First-principles data

| compound | symmetry | observed | functional | remark | formation energy [eV/atom] |
|---|---|---|---|---|---|
| Hf3TaS5Te3 | P3m1 | - | PET-OMat-S (machine-learned potential) | doubtful: it includes the strain energy of another functional's geometry | -1.13 |
| YGe3 | Cmcm | - | r2SCAN meta-GGA | - | -0.48 |
| CoNi | P-3m1 | - | PET-OMat-S (machine-learned potential) | - | 0.00 |
| Ag2ZrSSe2 | Cmc21 | - | r2SCAN meta-GGA | - | -0.79 |
| CoNiV2Sb4 | P-3m1 | - | DFT (PBEsol) | - | -0.08 |
| Sr2Sn2Bi | Cmmm | - | r2SCAN meta-GGA | - | -0.70 |
| SnZn5Te6 | P3m1 | - | PBEsol+D3(BJ) | doubtful: it includes the strain energy of another functional's geometry | -0.21 |
| In2AsP | Imm2 | - | PET-OMAD-S (machine-learned potential) | - | -0.03 |
| La2Co2PbGe3Si2 | Cm | - | MACE-MPA-0 (machine-learned potential) | - | -0.48 |
| Co2Cu4Al5In3 | C2 | - | DFT (PBEsol) | - | -0.17 |
| SnGe2O3 | P21/m | - | MACE-MPA-0 (machine-learned potential) | doubtful: it includes the strain energy of another functional's geometry | -1.18 |
| Sr2CaNP | Imma | - | DFT (PBEsol) | - | -0.96 |
| TiGaF6 | R-3 | - | r2SCAN meta-GGA | - | -3.25 |
| Pb3Hg3SeTe5 | Cm | - | r2SCAN meta-GGA | doubtful: it includes the strain energy of another functional's geometry | -0.27 |
| LaAuZnSb2 | P3m1 | - | r2SCAN meta-GGA | - | -0.69 |
| Cr4GaTe4Se4 | F-43m | - | r2SCAN meta-GGA | doubtful: it includes the strain energy of another functional's geometry | -0.29 |
| Ge2C3 | Imm2 | - | rev-vdW-DF2 | - | 0.73 |
| HfZr4In | Cmmm | - | rev-vdW-DF2 | - | -0.13 |
| PtTe2 | P63/mmc | PtTe2 (P-3m1): formation enthalpy -14 kcal/mol (298 K) | DFT-LDA | doubtful: it includes the strain energy of another functional's geometry | -0.14 |
| silver gallium sulfide | R-3m | AgGaS2 (I-42d): formation enthalpy -302.8 kJ/mol (298 K, EMF) | PET-OMat-S (machine-learned potential) | - | -0.33 |
| Sn3ZnS4 | R-3m | - | DFT-LDA | doubtful: it includes the strain energy of another functional's geometry | -0.50 |
| Cu4Al3 | Immm | - | optPBE-vdW | doubtful: it includes the strain energy of another functional's geometry | -0.14 |
| Al8N2AsP3Sb2 | C2 | - | SCAN | doubtful: it includes the strain energy of another functional's geometry | -0.65 |
| Ir2Si3 | P-4c2 | - | DFT (PBEsol) | - | -0.43 |